Simulation summary

SCAN run on ScAl₂InO₆ [Cm] finished: energy of mixing ΔE_mix (reference states: ScAl₃O₆ and ScIn₃O₆, both in space group Cm) = 29.86 meV atom⁻¹